Computed values

CsH2SI (Pmma) was studied in PBEsol, where its atomic volume equals 33 Å³ per atom.

Within PET-OMat-S (machine-learned potential), In6NP4As (P3m1) is found to have an atomic volume of 25 Å³ per atom.